r²SCAN run on YNi4Zn8 (C2/m), Pt substituting for Ni, 1 in 8 finished: a-axis length = 9.892 Å, cell length b = 8.505 Å, unit-cell parameter c = 5.037 Å, average bond length at the dopant site (10 nearest neighbors) = 2.603 Å, atomic volume change ΔΩ/Ω0 = 2.004 %
r²SCAN run on intermetallic CuRu5Pt2Zn2 (C2, no. 5) finished: mass per unit volume = 13.18 g/cm^3, nearest-neighbor distance averaged over all atoms = 2.593 Å, a-axis length = 4.688 Å, cell length b = 13.32 Å, unit-cell parameter c = 4.750 Å, cell angle beta (conventional cell) = 112.2 °
PBEsol run on Au3Cu (I4/mmm), (100) surface, 7.9 Å film finished: E_surf = 1.33 J/m2
LDA run on Ca3ZnAl3Ge2 (P31m), As substituting for Ge, 1 in 6 (remark: doubtful: it includes the strain energy of another functional's geometry) finished: substitution energy E_sub = -0.63 eV
PBEsol run on YPt2Cu (P4/mmm), neutral Pt vacancy, 32-atom cell (remark: doubtful) finished: DOS near EF (about ±0.4 eV) = 0.222 states/eV per atom
HSE06 run on SrAg5 (F-43m), Zr substituting for Sr, 1 in 4 (remark: doubtful: it includes the strain energy of another functional's geometry) finished: substitution energy E_sub = 1.64 eV
r²SCAN run on intermetallic MgYNi2Ga2 (10-10) surface (P-3m1, no. 164), thickness t = 10.8 Å finished: vacuum work function = 4.45 eV
HSE06 run on copper zinc germanide Cu6Zn5Ge (P2/m, no. 10), neutral N in an interstitial position, 24-atom supercell finished: DOS near EF (about ±0.4 eV) = 0.190 states/eV per atom
SevenNet-l3i5 (machine-learned potential) run on hafnium niobium titanium carbide Hf3Nb3TiC7 (Cm, no. 8), neutral C vacancy (site 2 of 7), vs. pure elements, 42 atoms/cell finished: formation energy = 0.14 eV
RS-DDH run on Cs2AgTlF6 (Fm-3m) (remark: doubtful) finished: theoretical widest DOS gap near the Fermi level EF = 3.108 eV
r²SCAN run on barium zinc oxide BaZnO2 (Cmcm, no. 63), neutral Ba vacancy, vs. pure elements, 32 atoms/cell finished: formation energy = 7.67 eV
LDA run on Ti2Ni2Sn (P42/mnm), neutral Sn vacancy, 40-atom cell finished: DOS near EF (about ±0.4 eV) = 0.736 states/eV per atom
HSE06 run on AcAt3 (0001) surface (P63/m, no. 176), thickness t = 7.4 Å finished: ionization potential (IP) = 6.12 eV
PBEsol run on ordered Sn0.25Si0.25Ge0.5 (010) surface (Pmc21, no. 26), 7.1 Å slab, dangling bonds saturated with H finished: ionization potential (IP) = 4.33 eV
r2SCAN+SOC run on calcium indium oxide Ca6InO8 (Fm-3m, no. 225), neutral Kr in an interstitial position, 30-atom supercell finished: DOS near EF (about ±0.4 eV) = 0.310 states/eV per atom
PET-MAD-S 1.6 (machine-learned potential) run on MgZrPdAg (F-43m) finished: ΔEf = -0.40 eV atom⁻¹
r²SCAN run on orthorhombic CsMnO4 (Pnma), (001) surface, 7.9 Å film finished: E_surf = 0.12 J/m2
MACE-MPA-0 (machine-learned potential) run on intermetallic Sc3RuCoAl4 (P-6, no. 174) finished: elastic tensor component C44 = 72.42 GPa, ω_max(Γ) of the simulation cell = 312.8 cm-1, Hill-averaged Poisson ratio = 0.267, longitudinal sound velocity vl (polycrystalline) = 6.492 km/s, vt (polycrystal) = 3.658 km/s, θD from the mean sound velocity = 473.7 K
PBEsol+DMFT run on Cs2NbCl4I2 (I4/mmm), (100) surface, 7.7 Å film finished: theoretical energy band gap = 0.00 eV
SG4 run on MgBeGe2P4 (I-4) finished: volume per atom = 19.3 A^3/atom
PET-OMAD-S (machine-learned potential) run on calcium zinc aluminum silicide CaZn2AlSi (I-4m2, no. 119), (100) slab, thickness t = 4.0 Å finished: E_surf = 0.93 J/m2
PBEsol run on cesium palladium telluride CsPdTe (C2/m, no. 12), (010) slab, thickness t = 4.6 Å finished: EA = 3.15 eV
HSE06 run on zinc aluminum gallium selenide ZnAlGaSe4 (Imma, no. 74) finished: electron band mass = 0.22 m0
AM05 run on indium fluoride In2F3 (C2/m, no. 12) finished: bulk modulus B0 = 36 GPa